Computed values

With hybrid DFT (HSE06), we obtain for an N vacancy with added H near the Si2N2O/Si(001) interface (0.2 Å from interface 1 on the Si side) (remark: one site in one model; one charge is only metastable; the passivant doesn't stay bonded at the defect; the defect moves or rebonds away from this site; includes a wider rearrangement of the stack; its depth differs with its charge; this method missed its lab check) a trap energy E_T − E_V for the +2/0 transition, referenced to the Si valence band of -0.19 eV. With r²SCAN on HSE06 geometries, we obtain for Cd on Ga's site next to interstitial Ga in wurtzite GaN (P63mc) (charge +1, spin 1/2, about Cs symmetry, nucleus: N with 5 Ga at 2.00 to 2.17 Å, 2.02 Å from the atom with the most spin, mean of 2 alike) (remark: this charge is never the stable one) a C_Q(¹⁴N) of 0.70 MHz and a ∫(ρ↑ − ρ↓) dV over the atom's Voronoi cell of 0.061 electrons. With DFT (r2SCAN), we obtain for a Ga atom (bonded to 4 O; 2.79 Å from the defect) at interstitial H (charge +1; as a hydroxyl; nearest metals Ga at 2.4 Å, Zn at 2.5 Å, Ga at 2.8 Å, Zn at 2.9 Å and Ga at 3.1 Å) in amorphous In-Ga-Zn-O (In:Ga:Zn = 3:2:1) (remark: not checked against measurements; a learned potential made the glass; without the cell's charged background, about 0.2 eV higher per unit of positive charge; with the core hole its sign may differ) an initial-state Ga 1s core-level shift (CLS) from the mean Ga binding energy in the defect-free film of 0.35 eV and a defect-induced initial-state shift in the Ga 1s binding energy of the same atom of -0.10 eV. With r²SCAN on HSE06 geometries, we obtain for Sb on C's site in C (Fd-3m) (charge 0, spin 1/2, about C3v symmetry, nucleus: C with 4 C at 1.54 Å, 4.65 Å from the atom with the most spin, mean of 3 alike) (remark: the cell is far too small for this state) a ∫(ρ↑ − ρ↓) dV over the atom's Voronoi cell of 0.006 electrons. With optB88-vdW//rev-vdW-DF2, we obtain for Ir(CH2CHCH2)3* → Ir(CH2CHCH2)2(CH2CHCH)* + H* on Ir(111) precovered with 7.4 O/nm² (supercell area of 1.61 nm²) (remark: the same calculation in rev-vdW-DF2 missed its lab check on clean surfaces' barriers; the barrier may be too low, as DFT didn't follow the whole path) an activation energy from the adsorbed reactant of 0.99 eV. Calculations on a recoiling F atom in AlF3 (α-AlF3 structure, bonded to 2 Al, 176-atom cell at 0 K, kicked about 3° off [0001], 54° from pointing at a bonded neighbour, on a line that passes 0.8 Å from the F atom 4.1 Å ahead, one trajectory after a recoil of 15.7 eV) with r²SCAN molecular dynamics yield a number of aluminum vacancies remaining of 0.00, a number of fluorine vacancies remaining of 1, a final N_int + N_off-site + N_antisite of 2, a like-atom replacement count of 0.00 and a distance between the initial and final positions of the primary knock-on atom (PKA) of 2.8 angstrom. Calculations on polar orthorhombic (Pca21) Hf0.5Zr0.5O2 with La on 3.12% of the cation sites and P on 3.12% of the cation sites (stress-free, one quasi-random Hf15Zr15LaPO64 cell, uniform polarization reversal through the tetragonal structure) with DFT (r2SCAN) (remark: not checked against measurements) yield a polarization reversal barrier of 32.8 meV per formula unit, a ΔE between final and initial polarization states, E_final − E_initial, with dopants kept on their original sites of -8.8 meV per formula unit and a spontaneous polarisation along c, taken as half the switched charge of 39.6 μC/cm². Calculations on H in an interstitial position (H_i) in cubic ordered ZnSe0.25S0.75 (P-43m) (ordered phase of the alloy) with hybrid DFT (HSE06) (remark: a lower state may be missing; the host's gap may be too narrow) yield a (1+/1-) thermodynamic transition level above the valence band edge of 1.94 eV and a (1+/1-) thermodynamic transition level below the conduction band edge of 1.10 eV.